Simulation summary

* the gas-phase protolysis WCl5I + HI → WCl4I2 + HCl: PW6B95-D3(BJ)//ωB97X-D3(BJ) (remark: the same calculation in ωB97M-V missed its lab check on activation energies) ΔH‡ (298 K, singlet path, vs. separated reactants) 107.4 kJ mol⁻¹
* homogeneous gas-phase protolytic reaction between W(CH3O)Cl5 and CH3OH producing W(CH3O)2Cl4 and HCl: PW6B95-D3(BJ)//ωB97X-D3(BJ) (ωB97X-V for some structures) (remark: the same calculation in ωB97M-V missed its lab check on activation energies; part of the path wasn't followed, so the barrier may be higher) ΔH‡ (298 K, singlet path, vs. separated reactants) 62.4 kJ mol⁻¹
* the gas-phase protolysis SiCl3OCH3 + CH3OH → SiCl2(OCH3)2 + HCl: PW6B95-D3(BJ)//ωB97X-D3(BJ) (remark: the same calculation in ωB97M-V missed its lab check on activation energies) ΔH‡ (298 K, singlet path, vs. separated reactants) 57.1 kJ mol⁻¹
* gas-phase ligand-exchange reaction NbF5 + GeH4 → NbHF4 + GeH3F: PBE0-D3(BJ)//ωB97X-D3(BJ) (remark: not checked against measurements; the saddle lies below the separated products) ΔH‡ (298 K, singlet path, vs. separated reactants) 101.1 kJ mol⁻¹
* homogeneous gas-phase protolytic reaction between Ta(CH3)3Cl2 and HI producing Ta(CH3)2Cl2I and CH4: PW6B95-D3(BJ)//ωB97X-D3(BJ) (remark: the same calculation in ωB97M-V missed its lab check on activation energies) ΔH‡ (298 K, singlet path, vs. separated reactants) 25.7 kJ mol⁻¹
* homogeneous gas-phase protolytic reaction between SiF3OH and H2O producing SiF2(OH)2 and HF: PBE0-D3(BJ)//ωB97X-D3(BJ) (remark: the same calculation in ωB97M-V missed its lab check on activation energies) ΔH‡ (298 K, singlet path, vs. separated reactants) 83.9 kJ mol⁻¹
* gas-phase addition reaction of WO2Cl2 with HBr giving WO(OH)BrCl2: r²SCAN-D4//ωB97X-D3(BJ) (remark: not checked against measurements; part of the path wasn't followed, so the barrier may be higher) ΔH‡ (298 K, singlet path, vs. separated reactants) 19.9 kJ mol⁻¹
* gas-phase reaction AlH(CH3)2 + CH3CH(CH3)OH → AlH(CH3CH(CH3)O)(CH3) + CH4: r²SCAN-D4//ωB97X-D3(BJ) (remark: the same calculation in ωB97M-V missed its lab check on activation energies) ΔH‡ (298 K, singlet path, vs. separated reactants) -43.4 kJ mol⁻¹
* the gas-phase protolysis Ti(NH2)Br3 + NH3 → Ti(NH2)2Br2 + HBr: PW6B95-D3(BJ)//ωB97X-D3(BJ) (remark: the same calculation in ωB97M-V missed its lab check on activation energies; the saddle lies below the separated products) ΔH‡ (298 K, singlet path, vs. separated reactants) 56.5 kJ mol⁻¹
* the gas-phase protolysis Ti(CH3O)3Cl + CH3OH → Ti(CH3O)4 + HCl: ωB97M-V//ωB97X-D3(BJ) (remark: this method missed its lab check on activation energies; the saddle lies below the separated products) ΔH‡ (298 K, singlet path, vs. separated reactants) 7.5 kJ mol⁻¹
* gas-phase protolysis SiH2(N(CH3)2)(OCH3) + CH3OH → SiH(N(CH3)2)(OCH3)2 + H2: CCSD(T)//ωB97X-D3(BJ) (remark: the same calculation in ωB97M-V missed its lab check on activation energies) ΔH‡ (298 K, singlet path, vs. separated reactants) 105.9 kJ mol⁻¹
* homogeneous gas-phase protolytic reaction between Sn(CH3)3I and HI producing Sn(CH3)2I2 and CH4: r²SCAN-D4//ωB97X-D3(BJ) (remark: the same calculation in ωB97M-V missed its lab check on activation energies) ΔH‡ (298 K, singlet path, vs. separated reactants) 61.3 kJ mol⁻¹